Computed values

Ge2Al2O5 [P-3m1]; LDA; formation energy per atom: -2.00 eV atom⁻¹
BiSe3 [R3m]; r²SCAN (remark: doubtful: it includes the strain energy of another functional's geometry); formation energy per atom: 0.16 eV atom⁻¹
Ir12Mn16Dy [R3m]; GGA-PBE; formation energy per atom: -0.02 eV atom⁻¹
HfSi2N4 [Pm]; LDA (remark: doubtful: it includes the strain energy of another functional's geometry); formation energy per atom: -1.58 eV atom⁻¹
TiZr2Hf2Se10 [R-3m]; GGA-PBEsol; formation energy per atom: -1.00 eV atom⁻¹
InGa3Al2Sb6 [P3m1]; PET-OMAD-S (machine-learned potential); formation energy per atom: -0.10 eV atom⁻¹
V2HfBaO7 [Imma]; r²SCAN; formation energy per atom: -2.93 eV atom⁻¹
Al2AsN [F-43m]; GGA-PBEsol; formation energy per atom: -0.53 eV atom⁻¹
AlRbSiO4 [P63]; GGA-PBE (remark: doubtful: it includes the strain energy of another functional's geometry); formation energy per atom: -2.75 eV atom⁻¹
ReSn2TaS8 [P2/m]; rev-vdW-DF2; formation energy per atom: -0.59 eV atom⁻¹
silver aluminium telluride [P-3m1]; PW91; formation energy per atom: -0.20 eV atom⁻¹
AsSbSeTe2, 2D slab; WC (remark: doubtful: it includes the strain energy of another functional's geometry); formation energy per atom: -0.08 eV atom⁻¹
GaB5N4P2 [Amm2]; r²SCAN+D3(BJ); formation energy per atom: -0.06 eV atom⁻¹
Cd2SbCl [P3m1]; GGA-PBE; formation energy per atom: -0.34 eV atom⁻¹
Ag6RhIr [P-6m2]; GGA-PBEsol; formation energy per atom: 0.34 eV atom⁻¹
Sc2YN3 [P21/m]; r²SCAN; formation energy per atom: -2.07 eV atom⁻¹
InBSb2 [R3m]; GGA-PBE; formation energy per atom: 0.41 eV atom⁻¹
AlB5N4As2 [P3m1]; MACE-MPA-0 (machine-learned potential) (remark: doubtful: it includes the strain energy of another functional's geometry); formation energy per atom: -0.07 eV atom⁻¹
InAlPSb [P3m1]; PBE+D3(BJ); formation energy per atom: -0.17 eV atom⁻¹
PbSi2CGe2 [P3m1]; TPSS (remark: doubtful: it includes the strain energy of another functional's geometry); formation energy per atom: 0.54 eV atom⁻¹
SnAgN [P63mc]; r²SCAN; formation energy per atom: 0.38 eV atom⁻¹
CoPS4, 2D slab; GGA-PBE (remark: doubtful: it includes the strain energy of another functional's geometry); formation energy per atom: -0.27 eV atom⁻¹
ordered HgSe0.8Te0.2 [I-4m2]; PET-MAD-S 1.6 (machine-learned potential); formation energy per atom: -0.24 eV atom⁻¹
Al3PAs2 [Imm2]; PET-OMAD-S (machine-learned potential); formation energy per atom: -0.47 eV atom⁻¹